Computed values

1. cubic Sc2O3 [Ia-3], H substituting for O, 1 in 24: r2SCAN+D3(BJ)-ATM cell spin magnetic moment 1 μB, highest spin magnetic moment among all atomic sites 0.145 μB
2. Rb2MnHgCl6 [I4/mmm], S substituting for Cl, 1 in 18: r2SCAN meta-GGA (remark: not the ground state) cell spin magnetic moment 14 μB, highest spin magnetic moment among all atomic sites 4.322 μB
3. CsSnGaF6 [P1], neutral Ga interstitial, 27-atom cell: DFT-LDA cell spin magnetic moment 1 μB, highest spin magnetic moment among all atomic sites 0.165 μB
4. tribarium silicate [I4/mcm], Si-site Co, substituted fraction x = 1/4: optPBE-vdW cell spin magnetic moment 4.999 μB, highest spin magnetic moment among all atomic sites 2.916 μB
5. sodium metathioborate [R$\bar{3}$c], Na-site Pb, doped with 16.7% lead: LC-ωPBE cell spin magnetic moment 1 μB, highest spin magnetic moment among all atomic sites 0.209 μB
6. Ru$_{2}$CoNi$_{2}$Al$_{5}$ [P4/mmm], neutral antisite Al on the Ni sublattice, 40-atom host supercell: r2SCAN meta-GGA (remark: doubtful) cell spin magnetic moment 2.337 μB
7. moganite (silicon dioxide) [C2/c], Si-site Zn (site 2 of 2), substituted fraction x = 1/18: DFT-LDA cell spin magnetic moment 2 μB, highest spin magnetic moment among all atomic sites 0.412 μB
8. Hf$_{2}$SnS$_{5}$Se [P3m1], Se-site P, substituted fraction x = 1/4: vdW-DF2 (remark: doubtful: the moment doesn't fit the electron count, so bands are partly filled on this k-mesh) cell spin magnetic moment 0.750 μB, highest spin magnetic moment among all atomic sites 0.238 μB